Computed values

transition-state theory on rev-vdW-DF2//r2SCAN+rVV10 gives (tert-butyl)(dimethylamino)dimethylsilane adsorbed on bare TiN(100) (1.16 nm² cell) (remark: not checked against measurements) an Arrhenius desorption activation energy of the intact molecule at 250 °C of 0.76 eV, a log10[k<sub>des</sub>,mol (s⁻¹)] at 150 °C of 10.5 and a log10[k<sub>des</sub>,mol (s⁻¹)] at 250 °C of 12.3.

transition-state theory on rev-vdW-DF2//r2SCAN+rVV10 gives tetraisopropoxohafnium adsorbed on a full inhibitor layer of aniline (bound by aniline → C6H6N* + ½ H2; 1.9 per nm²), less one molecule per cell, on bare Ru(0001) (1.57 nm² cell) (remark: not checked against measurements; with estimated vibrations) an Arrhenius desorption activation energy of the intact molecule at 250 °C of 2.20 eV, a log10[k<sub>des</sub>,mol (s⁻¹)] at 150 °C of -4.7, a log10[k<sub>des</sub>,mol (s⁻¹)] at 250 °C of 0.4 and a log10[k<sub>des</sub>,mol (s⁻¹)] at 350 °C of 3.7.

transition-state theory on rev-vdW-DF2//r2SCAN+rVV10 predicts that bis(cyclopentadienyl)ruthenium adsorbed on a full inhibitor layer of acetylacetone (enol) (bound by Hacac + NH2* → C5H7O2* + NH3; 3.4 per nm²), less one molecule per cell, on amorphous Si<sub>3</sub>N<sub>4</sub> with 4.3×10¹⁴ cm⁻² NH<sub>2</sub> and 4.3×10¹⁴ cm⁻² NH (A = 1.16 nm² per cell) (remark: not checked against measurements; one patch of a glass that a learned potential made; the slab has a lower form; with estimated vibrations) has an Arrhenius desorption activation energy of the intact molecule at 250 °C of 0.54 eV, a log10[k<sub>des</sub>,mol (s⁻¹)] at 150 °C of 9.9, a log10[k<sub>des</sub>,mol (s⁻¹)] at 250 °C of 11.1 and a log10[k<sub>des</sub>,mol (s⁻¹)] at 350 °C of 11.9.

transition-state theory on optB88-vdW//r2SCAN+rVV10 predicts that isopropanol adsorbed on clean (110) facet of Mo (A = 1.12 nm² per cell) (remark: not checked against measurements) has an Arrhenius desorption activation energy of the intact molecule at 250 °C of 0.99 eV, a log10[k<sub>des</sub>,mol (s⁻¹)] at 150 °C of 5.0, a log10[k<sub>des</sub>,mol (s⁻¹)] at 250 °C of 7.3, a log10[k<sub>des</sub>,mol (s⁻¹)] at 350 °C of 8.8 and a log10[k<sub>des</sub>,mol (s⁻¹)] at 450 °C of 9.9.

transition-state theory on rev-vdW-DF2//r2SCAN+rVV10 predicts that bis(ethylcyclopentadienyl)ruthenium adsorbed on a full inhibitor layer of (dimethylamino)trimethylsilane (bound by SiMe3(NMe2) + H* → SiC3H9* + C2H7N; 2.8 per nm²), less one molecule per cell, on amorphous SiO<sub>2</sub> with 4.1 OH/nm² (A = 1.45 nm² per cell) (remark: not checked against measurements; one patch of a glass that a learned potential made; the slab has a lower form; with estimated vibrations) has an Arrhenius desorption activation energy of the intact molecule at 250 °C of 0.57 eV, a log10[k<sub>des</sub>,mol (s⁻¹)] at 150 °C of 11.4 and a log10[k<sub>des</sub>,mol (s⁻¹)] at 250 °C of 12.8.

transition-state theory on rev-vdW-DF2//r2SCAN+rVV10 gives trimethylaluminium adsorbed on a full inhibitor layer of (dimethylamino)trimethylsilane (bound by SiMe3(NMe2) + H* → SiC3H9* + C2H7N; 2.7 per nm²), less one molecule per cell, on amorphous Al2O3 with 7.2 OH per nm² (1.11 nm² cell) (remark: not checked against measurements; one patch of a glass that a learned potential made; the slab has a lower form; with estimated vibrations) an Arrhenius desorption activation energy of the intact molecule at 250 °C of 1.55 eV, a log10[k<sub>des</sub>,mol (s⁻¹)] at 150 °C of 0.6, a log10[k<sub>des</sub>,mol (s⁻¹)] at 250 °C of 4.1 and a log10[k<sub>des</sub>,mol (s⁻¹)] at 350 °C of 6.5.

transition-state theory on optB88-vdW//r2SCAN+rVV10 predicts that WCl5 adsorbed on a full inhibitor layer of aniline (bound by aniline → C6H6N* + ½ H2; 2.0 per nm²), less one molecule per cell, on clean (110) facet of W (A = 1.48 nm² per cell) (remark: not checked against measurements; with estimated vibrations) has an Arrhenius desorption activation energy of the intact molecule at 400 °C of 5.84 eV, a log10[k<sub>des</sub>,mol (s⁻¹)] at 250 °C of -38.7, a log10[k<sub>des</sub>,mol (s⁻¹)] at 400 °C of -26.2 and a log10[k<sub>des</sub>,mol (s⁻¹)] at 550 °C of -18.2.

transition-state theory on HSE06-D3(BJ)//r2SCAN+rVV10 predicts that H2O adsorbed on a full inhibitor layer of 3-hexyne (bound by hexyne + H* → C6H11*; 3.0 per nm²) on hydroxylated monoclinic ZrO2(-111), with 4.5 bridging OH per nm² (1.33 nm² cell) (remark: r2SCAN+rVV10 missed its lab check on layers' densities and losses) has an Arrhenius desorption activation energy of the intact molecule at 250 °C of 1.08 eV, a log10[k<sub>des</sub>,mol (s⁻¹)] at 150 °C of 3.9, a log10[k<sub>des</sub>,mol (s⁻¹)] at 250 °C of 6.4, a log10[k<sub>des</sub>,mol (s⁻¹)] at 350 °C of 8.1 and a log10[k<sub>des</sub>,mol (s⁻¹)] at 450 °C of 9.3.